O + Os system (two neutral atoms in free space), lowest electronic state found, classical scattering by the repulsive part of the potential, Os striking O at rest, by laboratory energy; scalar-relativistic r²SCAN (remark: not checked against measurements); nuclear stopping cross-section εn at an incident energy of 1289 eV: 498 eV Å²; nuclear stopping cross-section εn at an incident energy of 3867 eV: 959 eV Å²; nuclear stopping cross-section εn at an incident energy of 12890 eV: 1720 eV Å²; nuclear stopping cross-section εn at an incident energy of 38670 eV: 2520 eV Å²
Sc + Rh system (two neutral atoms in free space), lowest electronic state found, classical scattering by the repulsive part of the potential, Sc striking Rh at rest, by laboratory energy; scalar-relativistic r²SCAN (remark: not checked against measurements); nuclear stopping cross-section εn at an incident energy of 144 eV: 222 eV Å²; nuclear stopping cross-section εn at an incident energy of 431 eV: 432 eV Å²; nuclear stopping cross-section εn at an incident energy of 1437 eV: 815 eV Å²; nuclear stopping cross-section εn at an incident energy of 4311 eV: 1240 eV Å²
an isolated pair of neutral Nb and Re atoms, lowest electronic state found, classical scattering by the repulsive part of the potential, Re striking Nb at rest, by laboratory energy; scalar-relativistic r²SCAN (remark: not checked against measurements); nuclear stopping cross-section εn at an incident energy of 300 eV: 621 eV Å²; nuclear stopping cross-section εn at an incident energy of 901 eV: 1280 eV Å²; nuclear stopping cross-section εn at an incident energy of 3004 eV: 2550 eV Å²; nuclear stopping cross-section εn at an incident energy of 9013 eV: 4280 eV Å²
an isolated pair of neutral Rb and Nb atoms, lowest electronic state found, classical scattering by the repulsive part of the potential, Rb striking Nb at rest, by laboratory energy; scalar-relativistic r²SCAN (remark: not checked against measurements); nuclear stopping cross-section εn at an incident energy of 192 eV: 479 eV Å²; nuclear stopping cross-section εn at an incident energy of 576 eV: 889 eV Å²; nuclear stopping cross-section εn at an incident energy of 1920 eV: 1560 eV Å²; nuclear stopping cross-section εn at an incident energy of 5760 eV: 2430 eV Å²
Zn + Ag system (two neutral atoms in free space), lowest electronic state found, classical scattering by the repulsive part of the potential, Ag striking Zn at rest, by laboratory energy; scalar-relativistic r²SCAN (remark: not checked against measurements); nuclear stopping cross-section εn at an incident energy of 265 eV: 542 eV Å²; nuclear stopping cross-section εn at an incident energy of 795 eV: 1030 eV Å²; nuclear stopping cross-section εn at an incident energy of 2650 eV: 1850 eV Å²; nuclear stopping cross-section εn at an incident energy of 7950 eV: 2990 eV Å²
Br + Rh system (two neutral atoms in free space), lowest electronic state found, classical scattering by the repulsive part of the potential, Rh striking Br at rest, by laboratory energy; scalar-relativistic r²SCAN (remark: not checked against measurements); nuclear stopping cross-section εn at an incident energy of 229 eV: 506 eV Å²; nuclear stopping cross-section εn at an incident energy of 686 eV: 995 eV Å²; nuclear stopping cross-section εn at an incident energy of 2288 eV: 1830 eV Å²; nuclear stopping cross-section εn at an incident energy of 6864 eV: 2880 eV Å²
an isolated pair of neutral Ar and Ru atoms, lowest electronic state found, classical scattering by the repulsive part of the potential, Ru striking Ar at rest, by laboratory energy; scalar-relativistic r²SCAN (remark: not checked against measurements); nuclear stopping cross-section εn at an incident energy of 353 eV: 554 eV Å²; nuclear stopping cross-section εn at an incident energy of 1059 eV: 1030 eV Å²; nuclear stopping cross-section εn at an incident energy of 3530 eV: 1830 eV Å²; nuclear stopping cross-section εn at an incident energy of 10590 eV: 2670 eV Å²
an isolated pair of neutral Ti and Sn atoms, lowest electronic state found, classical scattering by the repulsive part of the potential, Ti striking Sn at rest, by laboratory energy; scalar-relativistic r²SCAN (remark: not checked against measurements); nuclear stopping cross-section εn at an incident energy of 140 eV: 263 eV Å²; nuclear stopping cross-section εn at an incident energy of 421 eV: 475 eV Å²; nuclear stopping cross-section εn at an incident energy of 1403 eV: 822 eV Å²; nuclear stopping cross-section εn at an incident energy of 4210 eV: 1270 eV Å²
S + I system (two neutral atoms in free space), lowest electronic state found, classical scattering by the repulsive part of the potential, S striking I at rest, by laboratory energy; scalar-relativistic r²SCAN (remark: not checked against measurements); nuclear stopping cross-section εn at an incident energy of 125 eV: 186 eV Å²; nuclear stopping cross-section εn at an incident energy of 376 eV: 328 eV Å²; nuclear stopping cross-section εn at an incident energy of 1253 eV: 549 eV Å²; nuclear stopping cross-section εn at an incident energy of 3758 eV: 787 eV Å²
P + Tc system (two neutral atoms in free space), lowest electronic state found, classical scattering by the repulsive part of the potential, P striking Tc at rest, by laboratory energy; scalar-relativistic r²SCAN (remark: not checked against measurements); nuclear stopping cross-section εn at an incident energy of 132 eV: 178 eV Å²; nuclear stopping cross-section εn at an incident energy of 395 eV: 331 eV Å²; nuclear stopping cross-section εn at an incident energy of 1316 eV: 553 eV Å²; nuclear stopping cross-section εn at an incident energy of 3949 eV: 799 eV Å²
P + Ag system (two neutral atoms in free space), lowest electronic state found, classical scattering by the repulsive part of the potential, Ag striking P at rest, by laboratory energy; scalar-relativistic r²SCAN (remark: not checked against measurements); nuclear stopping cross-section εn at an incident energy of 448 eV: 575 eV Å²; nuclear stopping cross-section εn at an incident energy of 1345 eV: 1080 eV Å²; nuclear stopping cross-section εn at an incident energy of 4483 eV: 1880 eV Å²; nuclear stopping cross-section εn at an incident energy of 13448 eV: 2720 eV Å²
Ne + Kr system (two neutral atoms in free space), lowest electronic state found, classical scattering by the repulsive part of the potential, Ne striking Kr at rest, by laboratory energy; scalar-relativistic r²SCAN (remark: this method missed its lab check on noble gases' repulsion below 80 eV); nuclear stopping cross-section εn at an incident energy of 124 eV: 119 eV Å²; nuclear stopping cross-section εn at an incident energy of 372 eV: 203 eV Å²; nuclear stopping cross-section εn at an incident energy of 1241 eV: 331 eV Å²; nuclear stopping cross-section εn at an incident energy of 3722 eV: 445 eV Å²